First-principles data

Crystal, Case, Theory, Remark, Segregation energy from the same defect in bulk WSi2 (negative if bound) [eV]
diffusion of the pair of substitutional P and a vacancy on Si sites along the coincidence interface of tetragonal WSi2(110) with Ti-terminated TiN(111), "matched at 4:9 surface cells, rotated by 0.2°, TiN strained by 1.2% and 0.4%", GGA-PBEsol, the same calculation in r2SCAN missed its lab check; an idealized interface, -1.17
diffusion of the Si vacancy along the (112)[1-10] symmetric tilt grain boundary in C11b WSi2, -, r²SCAN, not checked against measurements, -1.27